DFT results

Y2Pt (No. 62) by r²SCAN => lattice constant a 7.151 Å, lattice constant b 4.792 Å, lattice constant c 8.816 Å
LaNbMnGe2 (100) surface (No. 119), 8.1 Å thick film by rev-vdW-DF2 => work function 4.04 eV